Simulation summary

hydroxylated α-Al2O3(0001), with 15.3 bridging OH per nm², band of the bend of OH bonded to two Al and Hf (the lower in wavenumber of 2 such; 2 modes per cell) at the reacting site after the step O-H* + HfBr4 → O-HfBr3* + HBr, 1.4 nm² cell / r²SCAN+rVV10 (remark: such values missed their lab check in r2SCAN+rVV10; the product may have lower forms) / intensity-weighted average harmonic wavenumber: 868 cm-1 / harmonic band position after H → D exchange: 680 cm-1
bare Si0.5Ge0.5(100), with buckled dimers (p(2×2)), surface Si atom (bonded to H, 2 Si and Ge; 0.7 Å below the adsorbate-free surface's top heavy atom) beside intact adsorbed SiHMe3, coverage 0.82 per nm² / r²SCAN ΔSCF on r²SCAN+rVV10 geometries (remark: its lab check passed, but had no case like this; one random arrangement of the alloy) / Si 2p3/2 binding energy (referenced to the vacuum level of the adsorbate-free surface, calibrated to one measured line): 104.71 eV / Si 2p3/2 core-level shift with respect to the substrate line: 0.50 eV / Si 2p3/2 initial-state shift vs. the substrate line: 0.45 eV / final-state contribution to the Si 2p3/2 core-level shift relative to the substrate peak: 0.05 eV
single Cl atom on free-standing 1H-MoS2 (monolayer), two S vacancies, one per face, at the shortest possible distance / transition-state theory on RPBE-D3(0) on r²SCAN+rVV10 geometries (remark: not checked against measurements; bonds of the sheet break open; rough, by a factor of ten or more; no tunnelling) / log₁₀ of the rate in s⁻¹ of crossing the membrane's permeation barrier from the landing site (T = 25 °C): -43.0 / log₁₀ of the rate in s⁻¹ of crossing the membrane's permeation barrier from the landing site (T = 400 °C): -12.1
gaseous 2,2,2-trifluoroethanol (CF3CH2OH), C atom (bonded to 3 F and C), isolated molecule / all-electron r²SCAN ΔSCF on r²SCAN+rVV10 geometries / C 1s BE shift from C with 4 bonded H neighbors in CH4 vapor: 7.55 eV
a-InZnO (In:Zn = 5:1), O atom (bonded to 3 In; 3.88 Å from the defect) at two interstitial H from a split H2 (charge 0; as one H on metal and a hydroxyl; the metals nearest to either H are In at 1.8 Å, Zn at 2.3 Å, Zn at 2.4 Å, In at 2.8 Å and In at 2.8 Å) / r²SCAN (remark: such values missed their lab check; a learned potential made the glass) / ¹⁷O QCC (C_Q): 5.57 MHz / ηQ: 0.63
HfO2/Si(001), O atom (bonded to 1 P at 1.66 Å and 1 Si at 1.68 Å with an angle of 148°; bonded to the added P; at the interface) at a Si dangling bond (backed by two Si and one O) with P in place of the Si (charge 0; 0.4 Å into the Si from the interface) in a stack / r²SCAN ΔSCF on HSE06 geometries (remark: atoms' shifts narrowly missed their lab check; one small model of the interface) / defect-induced shift in the O 1s binding energy of the same atom: 0.13 eV
CuCl(110) slab, reaction Cu* + N2H4(g) → Cu(N2H4)* at a top Cu atom (originally bonded to 3 Cl), 1.60 nm² cell / ωB97M-V//r²SCAN+rVV10 (remark: not checked against measurements; the whole slab distorted, so it may not be the real surface) / energy of reaction for ligand uptake: -0.85 eV
adsorbed RuCl4 on the mixed Ru/Si-terminated (110) surface of CsCl-type RuSi with a precoverage of 4.1 I atoms per nm², 0.97 nm² cell / rev-vdW-DF2 (remark: the layer rearranges into a higher form than its reference, and a lower one may exist; an adsorbed state may be short-lived) / q_ads (Bader): -1.22 e / work function shift upon adsorption: 0.91 eV / highest harmonic vibrational frequency of the adsorbate: 325 cm-1
low-cristobalite SiO2 (101) facet terminated by single silanols at 4.9/nm², W atom (in C2H5Cl3W; bonded to C and 3 Cl, and to O of the surface) of the adsorbed product of the step O-WCl4* + BEt3 → O-WEtCl3* + BEt2Cl (earlier: WCl5 binds at O-H and loses Cl as HCl), coverage 0.61 per nm² / HSE06 ΔSCF on r²SCAN+rVV10 geometries (remark: its lab check passed, but had no case like this; its calibration, in a metal, may not carry over; the product may have lower forms; about the mean of a spin-split line; less sure for a transition metal in a compound) / W 4f7/2 binding energy (referenced to the vacuum level of the adsorbate-free surface, calibrated to one measured line): 41.01 eV
body-centered cubic W, substitutional gold next to a single vacancy, in the lowest form on its migration path / r²SCAN (remark: the same calculation in PBEsol missed its lab check) / relaxation volume ΔV_rel: -5.0 Å3
trigonal Ta2N (P-3m1), freestanding 1.17 nm thick membrane with (01-11) surface orientation, made, 15 atomic layers, both faces Ta-terminated and cut 0.18 Å above the next N layer, 300 K, current along [11-2-3] / RPBE on rescaled r²SCAN geometries (remark: not checked against measurements) / conductance per unit width in the ballistic limit (Fermi energy shifted by -0.2 eV): 6.91 G₀/nm / conductance per unit width in the ballistic limit (Fermi energy shifted by -0.1 eV): 7.11 G₀/nm / conductance per unit width in the ballistic limit (Fermi energy shifted by +0.1 eV): 9.87 G₀/nm / conductance per unit width in the ballistic limit (Fermi energy shifted by +0.2 eV): 10.5 G₀/nm
ZrHfO4 (Pc), lanthanum-on-zirconium substitution next to an yttrium-on-hafnium substitution, polar orthorhombic phase, Hf and Zr in alternate (001) planes, charge -1, spin 1/2, about C1 symmetry, nucleus: O with 1 O at 2.08 Å, 2 Hf at 2.19 to 2.34 Å and 2 Zr at 2.21 to 2.27 Å, 2.08 Å from the atom with the most spin / r²SCAN on HSE06 geometries (remark: this charge is never the stable one) / CQ(¹⁷O): -5.81 MHz / Voronoi atomic spin population ρ: 0.375 electrons
N dangling bond (backed by two Si) near the interface of Si3N4 on the polar faces of GaN, 1.8 Å into the amorphous Si3N4 from interface 2, the N face, (000-1), of GaN against Si3N4 / TASK (remark: one site in one model; the glass itself may hold the carrier; the same calculation in HSE06 missed its lab check) / Et − Ev (0/-1), GaN: 0.98 eV
amorphous indium gallium zinc oxide with an atomic ratio of In:Ga:Zn = 1:2:1, O atom (bonded to 2 Ga and 1 Zn; 3.46 Å from the defect) at interstitial H (charge +1; as a hydroxyl; nearest metals Ga at 2.4 Å, Ga at 2.5 Å, In at 2.6 Å, Ga at 2.7 Å and In at 3.0 Å) / r²SCAN (remark: such values missed their lab check; a learned potential made the glass) / ¹⁷O QCC (C_Q): 4.68 MHz / ηQ: 0.21
the reaction NH3* + O* → NH2* + OH* on Ir(100) / harmonic transition-state theory on rev-vdW-DF2 (remark: this method missed its lab check on barriers; a lower minimum lies just before the saddle) / 200 °C forward rate constant per site at unit coverages, log10(k/s⁻¹): 7.0 / 300 °C forward rate constant per site at unit coverages, log10(k/s⁻¹): 7.8 / 400 °C forward rate constant per site at unit coverages, log10(k/s⁻¹): 8.4
interstitial O near the interface of amorphous HfO2 on amorphous InGaZnO4, 4.5 Å into the amorphous InGaZnO4 from interface 2, bonded to 2 O at charge +2, bonded to 1 In + 2 Zn at charge -2 / HISS (remark: one site in one model; not converged with the cell's size; its depth differs with its charge; the same calculation in HSE06 missed its lab check) / defect effective U parameter centered on charge state 0: 0.54 eV